First-principles data

When the aqueous cleavage of the B-O bond of B(OH)2-OSi(OH)3 (a cluster model of borosilicate glass) by water (helped by NH4⁺) (3 additional explicit water molecules, 1 M etchant, associative mechanism) is calculated with ωB97M-V/SMD//B3LYP-D4 (remark: this method missed its lab check), the gas-phase electronic part of the Gibbs energy barrier at 25 °C is -30.6 kJ/mol, the continuum solvation part of the Gibbs energy barrier at 25 °C is 30.9 kJ/mol, the zero-point part of the Gibbs energy barrier at 25 °C is 2.4 kJ/mol, the thermal enthalpy part of the Gibbs energy barrier at 25 °C is -7.0 kJ/mol and the entropic (-TΔS) part of the Gibbs energy barrier at 25 °C is 70.2 kJ/mol. When gaseous Mn(OH)2 (name: dihydroxomanganese) is calculated with PBE0-D3(BJ)//ωB97X-D3(BJ) (remark: not checked against measurements), the vertical ionization energy is 9.70 eV, the adiabatic ionization energy is 9.16 eV, the vertical electron affinity is 0.52 eV, the adiabatic electron affinity is 0.67 eV and the anion vertical detachment energy is 0.79 eV. When the surface reaction SiCl3N(CH3)2_ads → N(CH3)2_ads + SiCl3_ads on C54 TiSi2(111), Si termination is calculated with rev-vdW-DF2 (remark: not checked against measurements), the reaction energy (each species adsorbed separately) is -0.54 eV. When an In_Si center in 4H-SiC (lowest formation energy configuration for each q) is calculated with HSE06 hybrid DFT (remark: not checked against measurements), the change in formation energy at a hydrostatic volume change of -1.5% (charge -1, Fermi level at the valence band top) is 234 meV, the change in formation energy at a hydrostatic volume change of +1.5% (charge -1, Fermi level at the valence band top) is -228 meV, the change in formation energy at -2% biaxial strain in the (001) plane (charge -1, Fermi level at the valence band top) is 487 meV, the change in formation energy at +2% biaxial strain in the (001) plane (charge -1, Fermi level at the valence band top) is -637 meV, the change in formation energy at -1% strain under uniaxial stress along [100] in the most favourable orientation (charge -1, Fermi level at the valence band top) is 42 meV and the change in formation energy at +1% strain under uniaxial stress along [100] in the most favourable orientation (charge -1, Fermi level at the valence band top) is -147 meV. We ran GGA-PBEsol on an O_i center in CoSi2 (#225) (remark: not checked against measurements) and found that its formation energy relative to that of O's most stable site (extreme Co-rich limit, where a native defect costs no energy) is 0.00 eV, its formation energy relative to that of O's most stable site (extreme Si-rich limit, where a native defect costs no energy) is 0.75 eV and its formation energy relative to that of O's most stable site (chemical potentials midway between their two extremes) is 0.33 eV. We ran r2SCAN meta-GGA on a Ga atom (bonded to 4 O; 2.67 Å from the defect) at an O vacancy (charge 0; the missing O was bonded to 2 Ga and 1 Zn; nearest metals Zn at 1.6 Å, Ga at 1.6 Å, Ga at 2.7 Å, Zn at 3.7 Å and Ga at 3.7 Å) in a-GaZnO (Ga:Zn = 1:1) (remark: such values missed their lab check; a learned potential made the glass) and found that its quadrupole coupling C_Q of ⁷¹Ga is -21.0 MHz and its field-gradient asymmetry η is 0.85. We ran ωB97M-V//r2SCAN+rVV10 on the reaction Zr(CF3COO)3* + F* + CF3COOH(g) → Zr(CF3COO)4* + HF(g) at a top Zr atom (originally bonded to 6 F) on β-ZrF4(100) (1.54 nm² cell) (remark: not checked against measurements; a state may be metastable) and found that its reaction energy of the ligand's uptake is 0.35 eV. We ran PBE0-D3(BJ)//ωB97X-D3(BJ) on the gas-phase abstraction CrO2Cl2 + H → CrO2Cl + HCl (remark: the same calculation in ωB97M-V missed its lab check on transition metals' reaction enthalpies) and found that its reaction enthalpy at 298 K is -143.3 kJ/mol. When the reaction Mo(MeCp)(CO)2(NO) → O* + C8H7MoNO2* (Mo(MeCp)(CO)2(NO) = dicarbonyl(methylcyclopentadienyl)(nitrosyl)molybdenum) at a full inhibitor layer of bis(dimethylamino)dimethylsilane (bound by SiMe2(NMe2)2 → SiC4H12N* + C2H6N*; 1.3 per nm²), less one molecule per cell, on clean W(110) (supercell area of 1.48 nm²) is calculated with rev-vdW-DF2//r2SCAN+rVV10 (remark: not checked against measurements), the reaction energy (from the separated reactants to the adsorbed products) is -9.91 eV. When an Al atom (bonded to 5 O at 1.81 to 1.91 Å; 2.1 Å from the defect's centre; 1.8 Å into the amorphous Al2O3 from the interface at the Ga face (0001) of GaN) at an O vacancy (charge 0; 0.8 Å into the amorphous Al2O3 from the interface at the Ga face (0001) of GaN) in a stack of GaN(0001)–Al2O3 interface structure is calculated with r2SCAN ΔSCF on HSE06 geometries (remark: atoms' shifts narrowly missed their lab check; one small model of the interface; the glass has partly ordered; the frozen core made Al's shifts 12% off in test molecules), the core-level Al 2p binding-energy shift (relative to the same atom without the defect) is 0.07 eV. We ran CCSD(T)//ωB97X-D3(BJ) on the ScCl2(C2H4)⁻ + Cl dissociation channel of electron attachment to an isolated ScCl3(C2H4) molecule (remark: not checked against measurements) and found that its thermochemical threshold energy at 0 K is 2.59 eV. We ran DFT-LDA on Ruddlesden-Popper Ca3Hf2O7 ((001) film at -2% biaxial strain, space group Cmc21, the ideal Ruddlesden-Popper cell's axes a ≤ b, single domain at 0 K and fixed strain) (remark: not checked against measurements) and found that its mean static permittivity is 23.7, its static permittivity normal to the film is 26.3, its static permittivity along a is 22.4, its static permittivity along b is 22.4 and its static permittivity along c is 26.3. We ran r2SCAN meta-GGA on an In atom (bonded to 5 O; to 6 O without the defect; 2.38 Å from the defect) at an O vacancy (charge +2; the missing O was bonded to 3 In and 1 Ga; nearest metals Ga at 2.1 Å, In at 2.3 Å, In at 2.4 Å, In at 2.8 Å and Zn at 2.9 Å) in amorphous 3:2:1 indium-gallium-zinc oxide (remark: such values missed their lab check, which had only other elements; a learned potential made the glass; includes a lasting rearrangement of the glass) and found that its quadrupole coupling C_Q of ¹¹⁵In is 207 MHz and its field-gradient asymmetry η is 0.31. We ran r2SCAN meta-GGA on a Zn atom (bonded to 5 O; 3.42 Å from the defect) at an O vacancy holding one H (charge -1; as H on metal; the missing O was bonded to 2 In and 1 Ga; nearest metals In at 2.0 Å, In at 2.3 Å, Ga at 2.4 Å, Ga at 3.0 Å and Zn at 3.5 Å) in amorphous 3:1:2 indium-gallium-zinc oxide (remark: not checked against measurements; a learned potential made the glass; metals trap two of the electrons, and in HSE06 such forms are almost never as stable as charge +1; without the cell's charged background, about 0.2 eV higher per unit of positive charge; with the core hole its sign may differ) and found that its initial-state Zn 1s binding-energy shift (relative to its element's mean in the defect-free film) is 0.02 eV and its initial-state Zn 1s binding-energy shift (relative to the same atom without the defect) is -0.01 eV. We ran PBE0-D3(BJ)/SMD//B3LYP-D4 with no outer waters on the displacement of 2 H2O from aqueous [In(H2O)6]³⁺ by one C4H4O6²⁻ ion to form [In(C4H4O6)(H2O)4]⁺ (ligand, in any protonation state: L-tartrate) (remark: the same calculation in ωB97M-V/SMD missed its lab check; the method's mean absolute error on like measurements is 8.8 log units) and found that its log10 of the binding constant at 25 °C is 15.6. When one Cr atom on free-standing monolayer 1H-MoTe2 with O in place of one Te of the upper face is calculated with r2SCAN+rVV10 (remark: not checked against measurements; assumes that the spin changes freely), the barrier to pass through the sheet from its deepest site is 1.60 eV. We ran r2SCAN meta-GGA on a Ga atom (bonded to 5 O at 1.87 to 2.12 Å) in amorphous 2:2:1 indium-gallium-zinc oxide (quenched, defect-free, sample ID 6) (remark: such values missed their lab check; a learned potential made the glass) and found that its quadrupole coupling C_Q of ⁷¹Ga is 16.1 MHz and its field-gradient asymmetry η is 0.83. When decomposition of surface-bound CH3F to CH3* and F* on Ru/Si-terminated CsCl-type RuSi (110) is calculated with harmonic transition-state theory on RPBE//rev-vdW-DF2 (remark: the reactant is unbound in this method, so this means little), the log10 of the forward rate constant in s⁻¹ (200 °C) is 1.8, the log10 of the forward rate constant in s⁻¹ (300 °C) is 3.8 and the log10 of the forward rate constant in s⁻¹ (400 °C) is 5.1. We ran HSE06 hybrid DFT on a Rh_Hf center in m-HfO2 (total spin moment of 2 μB in the +1 charge state and 1 μB in the 0 charge state) (remark: the spin is unsure; such values missed their lab check) and found that its emission width at 0 K (electron capture at charge +1) is 0.48 eV. When a B_i center in hexagonal La2O3 (under the most favourable growth conditions for the dopant, Δμ_B = -0.4 eV relative to the elemental phase) is calculated with r2SCAN with HSE06 band edges (remark: a lower state may be missing; not checked against measurements), the formation energy with Fermi level in mid gap is -0.18 eV. We ran RPBE//rev-vdW-DF2 on the reaction CNH2* → NH2* + C* on N-terminated ε-TaN(10-11) and found that its activation barrier from the adsorbed reactant is 1.19 eV. When Mo on B's site in cubic BAs (F-43m) (charge +1, 2 unpaired electrons) is calculated with HSE06 hybrid DFT (remark: from a small supercell, whose images affect the defect strongly), the on-site force constant of Mo (in any direction) is 20.3 eV/Å². We ran PBEsol on HSE06 geometries on F on O's site next to Li on Zn's site in InGaZnO4 (P2/m) (Ga and Zn ordered in rows, charge +1, spin 1/2, on the O site with 3 In and 1 Zn at a mean 2.12 Å, about Cs symmetry, nucleus: Zn with 4 O at 1.93 to 1.98 Å, 2.53 Å from the atom with the most spin) (remark: the isotropic part lacks core polarization) and found that its isotropic ⁶⁷Zn hyperfine coupling a is -11.7 MHz and its axial ⁶⁷Zn hyperfine coupling b (A∥ = a + 2b) is 4.16 MHz. We ran LAK on r2SCAN geometries on a Zn atom (bonded to 4 O; 3.73 Å from the defect) at an O vacancy holding one H (charge -1; as H on metal; the missing O was bonded to 4 Zn; nearest metals Zn at 1.4 Å, Zn at 1.6 Å, Zn at 1.8 Å, Zn at 2.2 Å and Zn at 3.6 Å) in a-GaZnO (Ga:Zn = 1:5) (remark: such values missed their lab check; a learned potential made the glass; metals trap two of the electrons, and in HSE06 such forms are almost never as stable as charge +1) and found that its quadrupole coupling C_Q of ⁶⁷Zn is 19.6 MHz.